EuCo2Si2 (I4/mmm); v2-sregTM; mean density of states in a window of roughly ±0.4 eV centred on EF: 1.345 states/eV per atom; electron spin polarization in an energy window around EF: 63.44 %; maximum spin magnetic moment on a single atom: 6.330 μ_B
tetragonal Hf2CoNi3Si4 (#115); r²SCAN; mean density of states in a window of roughly ±0.4 eV centred on EF: 0.471 states/eV per atom; electron spin polarization in an energy window around EF: 5.54 %; shear modulus (VRH average): 93.72 GPa; Young's modulus E in the Hill approximation: 241.2 GPa; C11: 283.1 GPa; C12: 114.5 GPa
orthorhombic ordered Hf0.5Ti0.5W7 (#65); r2SCAN+SOC; mean density of states in a window of roughly ±0.4 eV centred on EF: 0.446 states/eV per atom
triclinic TaSn2S4Se2 (#1); DFT-LDA; mean density of states in a window of roughly ±0.4 eV centred on EF: 0.248 states/eV per atom